Q: What does GGA-PBEsol give for V4Cr5 (I4/mmm)?
A: The electronic DOS in a window of about ±0.2 eV centered on the Fermi energy is 0.721 states/eV per atom, the polycrystalline shear modulus in the Voigt-Reuss-Hill approximation is 82.10 GPa, the Young's modulus (Voigt–Reuss–Hill average) is 221.3 GPa, the elastic constant C11 is 429.2 GPa, the elastic constant C12 is 154.0 GPa and the elastic constant C13 is 141.3 GPa.

Q: What does GGA-PBEsol give for KBa2BiO (C2/m)?
A: The mean atomic volume is 30.4 Å³/atom.